DFT results

Formula; Space group; System; Functional; Remark; Result; experimental value
ordered Ge0.25Si0.75; P-4m2, #115; P in an interstitial position, an ordered alloy; r2SCAN with HSE06 band edges; "a lower state may be missing; a charge may not be stable; this method missed its lab check"; "transition level ε(+1/0) measured from the VBM 0.40 eV; transition level ε(+1/0) measured down from the CBM 0.52 eV; transition level ε(0/-1) measured from the VBM 0.59 eV; transition level ε(0/-1) measured down from the CBM 0.34 eV"; -
Si; -; Tc in an interstitial position, in its lowest form at each charge; DFT-r2SCAN; -; "transition level ε(+1/0) measured from the VBM 0.37 eV; shift per unit pressure of the (+1/0) defect level measured from the valence band edge, E_T − E_V -7 meV/GPa; pressure coefficient of the energy separation from the (+1/0) level up to the CBM -10 meV/GPa"; -
substitutional N at the S site in a freestanding 2H-MoS2 monolayer under a tensile biaxial strain of 4%; -; -; DFT-HSE06; such values missed their lab check; "transition level ε(+1/0) measured from the VBM -0.09 eV; transition level ε(+1/0) measured down from the CBM 1.38 eV; ε(+1/0) vs. vacuum -6.25 eV; transition level ε(0/-1) measured from the VBM 0.87 eV; transition level ε(0/-1) measured down from the CBM 0.41 eV; ε(0/-1) vs. vacuum -5.28 eV"; -
4H-SiC; P63mc; interstitial Ta; DFT-HSE06; "a lower state may be missing; spin-orbit coupling matters here, and is left out; less sure for a partly filled d or f shell; the host's gap may be too narrow; this method missed its lab check"; "transition level ε(0/-1) measured from the VBM 2.71 eV; transition level ε(0/-1) measured down from the CBM 0.42 eV"; -
B-Ta2O5; -; Ru in an interstitial position; r2SCAN with HSE06 band edges; "a lower state may be missing; less sure for a partly filled d or f shell; an unsure finite-size correction; a charge may not be stable; the host's gap is unsure"; "transition level ε(+4/+3) measured from the VBM 2.01 eV; transition level ε(+4/+3) measured down from the CBM 2.73 eV"; -
monoclinic HfO2; P21/c, #14; Ti incorporated on the Hf sublattice, net spin 1 μB at charge +1 and 0 μB at charge 0; HISS; "the host itself traps this carrier about as well; this method missed its lab check"; "transition level ε(+1/0) measured from the VBM 0.84 eV; transition level ε(+1/0) measured down from the CBM 5.74 eV"; -
β-Si3N4; P63/m; Hf on Si's site, net spin 1 μB at charge -1 and 0 μB at charge -2; DFT-r2SCAN; this method missed its lab check; "transition level ε(-1/-2) measured from the VBM 4.44 eV; transition level ε(-1/-2) measured down from the CBM 0.55 eV"; -
sp²-bonded a-BN with one extra In atom; -; mean over cells' lowest sites; PBEsol on r2SCAN geometries; "not checked against measurements; the glass is a bond-switching model; charge or spin leaves the guest in some cells; an electronic state is unsure; inside a band"; transition level ε(+3/+2) measured from the VBM -1.13 eV; -
ordered Sc0.125Al0.875N; Cm, #8; Ni incorporated on the Al sublattice, an ordered alloy, on the 2a site with 4 N neighbours at a mean 1.91 Å; G0W0@r2SCAN + r2SCAN relaxation energies; "less sure for a partly filled d or f shell; a charge may not be stable; an unsure finite-size correction; the host's gap may be too narrow; not converged with the cell's size; not checked against measurements"; transition level ε(-2/-3) measured from the VBM 5.84 eV; -
Zr_Mo–V_Te complex in free-standing monolayer 2H-MoTe2; -; -; r2SCAN+rVV10 with spin–orbit coupling; such values missed their lab check; "transition level ε(-1/-2) measured from the VBM 1.02 eV; transition level ε(-1/-2) measured down from the CBM 0.02 eV; ε(-1/-2) vs. vacuum -3.93 eV"; -
rhombohedral Sb2Te3; R-3m; Ge on Sb's site; DD-RSH-CAM + a hydrogenic model with r2SCAN's band mass; "an unsure finite-size correction; spin-orbit coupling matters here, and is left out; this method missed its lab check"; "transition level ε(0/-1) measured from the VBM 0.00 eV; transition level ε(0/-1) measured down from the CBM 0.28 eV"; -
interstitial O in loosely packed, low-density amorphous InGaZnO4 (5.24 g/cm³); -; at a site where it rests at charge 0 as a peroxide ion, with O bonded to Ga at 1.93 Å, In at 2.28 Å, and O bonded to Zn at 1.96 Å, In at 2.22 Å; DFT-HSE06; "a learned potential made the glass; not checked against measurements, and a related check on crystals missed; one site in one model"; transition level ε(0/-2) measured from the VBM 1.54 eV; -
P substituting for Se in free-standing monolayer 2H-WSe2; -; -; rev-vdW-DF2; such values missed their lab check; "transition level ε(0/-1) measured from the VBM 0.39 eV; transition level ε(0/-1) measured down from the CBM 1.21 eV; ε(0/-1) vs. vacuum -4.93 eV"; -
zinc-blende Ge0.5Si0.5; -; B incorporated on the Ge sublattice; HSE06 + a hydrogenic model with r2SCAN's band mass; not checked against measurements; "transition level ε(0/-1) measured from the VBM 0.03 eV; transition level ε(0/-1) measured down from the CBM 1.06 eV"; -
rhombohedral AlLaO3; R-3c, #167; Ti in an interstitial position; DFT-HSE06; "a lower state may be missing; less sure for a partly filled d or f shell; r2SCAN misplaces the host's 4f levels; the host's gap may be too narrow; this method missed its lab check"; "transition level ε(+2/+1) measured from the VBM 3.69 eV; transition level ε(+2/+1) measured down from the CBM 1.72 eV; transition level ε(+1/0) measured from the VBM 5.01 eV; transition level ε(+1/0) measured down from the CBM 0.41 eV"; -
GaN; -; N self-interstitial, net spin 1 μB at charge 0 and 0 μB at charge -1; HISS; this method missed its lab check; "transition level ε(0/-1) measured from the VBM 3.02 eV; transition level ε(0/-1) measured down from the CBM 1.04 eV"; -
interstitial Mo impurity in hydrogenated silicon carbonitride dielectric (amorphous SiCN:H, [H] = 39 at.%); -; mean over cells' lowest sites; DFT-r2SCAN; "not checked against measurements; the glass is a bond-switching model; inside a band"; transition level ε(+3/+2) measured from the VBM -0.47 eV; -
extra magnesium atom in amorphous hydrogenated silicon carbide (a-SiC:H) with H content of 42%; -; mean over cells' lowest sites; DFT-r2SCAN; "not checked against measurements; the glass is a bond-switching model"; transition level ε(+2/0) measured from the VBM 0.57 eV; -
Pb2ZrTiO6; R3m; Nb on Zr's site; DFT-HSE06; "less sure for a partly filled d or f shell; a charge may not be stable; the host's gap is unsure; this method missed its lab check"; "transition level ε(+1/0) measured from the VBM 3.23 eV; transition level ε(+1/0) measured down from the CBM 0.70 eV"; -
ordered InAs0.25P0.75; P-43m, #215; Mg in an interstitial position, an ordered alloy; r2SCAN+rVV10 with HSE06 band edges + a hydrogenic model with r2SCAN's band mass; a lower state may be missing; "transition level ε(+2/+1) measured from the VBM 1.12 eV; transition level ε(+2/+1) measured down from the CBM 0.03 eV; transition level ε(+1/0) measured from the VBM 1.14 eV; transition level ε(+1/0) measured down from the CBM 0.01 eV"; -
wurtzite AlN; P63mc; Ge on N's site, net spin 1 μB at charge 0 and 0 μB at charge -1; DD-r2SCAN; -; "transition level ε(0/-1) measured from the VBM 3.47 eV; transition level ε(0/-1) measured down from the CBM 3.18 eV"; -
monoclinic ZrO2; P21/c; Si on Zr's site; r2SCAN with HSE06 band edges; the host's gap may be too narrow; "transition level ε(-1/-2) measured from the VBM 4.88 eV; transition level ε(-1/-2) measured down from the CBM 0.33 eV"; -
Ge; -; substitutional Se atom; DFT-HSE06; "an unsure finite-size correction; spin-orbit coupling matters here, and is left out; this method missed its lab check"; "transition level ε(+1/0) measured from the VBM 0.59 eV; transition level ε(+1/0) measured down from the CBM 0.17 eV"; Ge (Fd-3m): defect level below the conduction band 0.28 eV (for Se, 300 K, donor)
AlSb; -; As incorporated on the Al sublattice; r2SCAN+rVV10 with HSE06 band edges; "spin-orbit coupling matters here, and is left out; a charge may not be stable"; "transition level ε(+2/+1) measured from the VBM 0.22 eV; transition level ε(+2/+1) measured down from the CBM 1.54 eV"; -